Calculated properties

With HISS, we obtain for oxygen vacancy near the a-Hf0.5Zr0.5O2/a-SiO2 interface (a-Hf0.5Zr0.5O2 side of interface 1, d = 0.3 Å) (remark: one site in one model; a metastable level in HSE06; the same calculation in HSE06 missed its lab check) a (+1/0) charge transition level above the VBM of amorphous Hf0.5Zr0.5O2 of 3.02 eV.